{"formula": "ZrGaSb (zirconium gallium antimonide)", "sg": "I4/mmm", "xc": "DFT-r2SCAN", "energy of formation [eV/atom]": -0.54}